Calculated properties

Ni0.25Mn0.75WO4 (No. 13), random solid solution; r²SCAN+U; average Ni–O bond length: 2.10 Å; average Mn–O bond length: 2.16 Å
(Ba0.107Sr0.893)2In2O5 (No. 46), random solid solution; r²SCAN; average Ba–O bond length: 2.77 Å; average Sr–O bond length: 2.65 Å
MgZnTe (75.6% Mg) (No. 216), random solid solution; r²SCAN+rVV10; average Mg–Te bond length: 2.78 Å; average Zn–Te bond length: 2.66 Å
Zn0.933Ca0.067Se (No. 216), random solid solution; r²SCAN; average Zn–Se bond length: 2.46 Å; average Ca–Se bond length: 2.76 Å